When BaSnO3 (R-3) (at 10 GPa) is calculated with HSE06, the cell length a is 5.585 angstrom, the unit cell dimension c is 16.45 angstrom, the crystal density is 6.816 g cm⁻³ and the mean nearest-neighbor separation is 2.130 angstrom. As measured, BaSnO3 (cubic, Pm-3m) at ambient pressure has a density of 7.24 g/cm³ (298 K). When PbSnTeSe (Pmm2) (-0.5% uniaxial strain along [100]) is calculated with HSE06, the cell length a is 4.391 angstrom, the b lattice parameter is 6.282 angstrom, the unit cell dimension c is 9.131 angstrom, the crystal density is 7.021 g cm⁻³, the mean nearest-neighbor separation is 2.999 angstrom and the minimum first-shell distance around Te is 3.066 angstrom. We ran r²SCAN on ScPt2Ga7 (I4/mmm) and found that its cell length a is 4.207 angstrom, its unit cell dimension c is 19.54 angstrom, its crystal density is 8.866 g cm⁻³, its mean nearest-neighbor separation is 2.604 angstrom, its minimum first-shell distance around Pt is 2.510 angstrom and its largest Pt–ligand distance in the first coordination shell is 2.611 angstrom. When Li2ThBi2 (P-3m1) is calculated with HSE06, the cell length a is 4.631 angstrom, the unit cell dimension c is 7.587 angstrom, the crystal density is 7.824 g cm⁻³, the mean nearest-neighbor separation is 2.931 angstrom, the minimum first-shell distance around Li is 2.853 angstrom and the largest Li–ligand distance in the first coordination shell is 3.295 angstrom. When TeI4 (I4_1/amd) (-2.4% biaxial strain in the (001) plane) is calculated with HSE06+D3, the cell length a is 16.93 angstrom, the unit cell dimension c is 12.12 angstrom, the crystal density is 4.854 g cm⁻³, the mean nearest-neighbor separation is 2.845 angstrom, the minimum first-shell distance around Te is 2.750 angstrom and the largest Te–ligand distance in the first coordination shell is 2.754 angstrom. Measurements on unstrained TeI4 (phase not stated) find a density of 5.05 g/cm³ (288 K). We ran GGA-PBEsol on Fe2ZrSi2 (I4/mmm) and found that its cell length a is 3.807 angstrom, its unit cell dimension c is 9.317 angstrom, its crystal density is 6.371 g cm⁻³ and its mean nearest-neighbor separation is 2.366 angstrom. When MoRuGe (P-6m2) is calculated with r²SCAN, the cell length a is 4.230 angstrom, the unit cell dimension c is 2.813 angstrom, the crystal density is 10.27 g cm⁻³ and the mean nearest-neighbor separation is 2.566 angstrom. When Ge8SiC7 (P3m1) (at 1 GPa) is calculated with r2SCAN+rVV10, the cell length a is 2.912 angstrom, the unit cell dimension c is 29.21 angstrom, the crystal density is 5.365 g cm⁻³, the mean nearest-neighbor separation is 1.889 angstrom, the minimum first-shell distance around Si is 1.829 angstrom and the largest Si–ligand distance in the first coordination shell is 1.829 angstrom.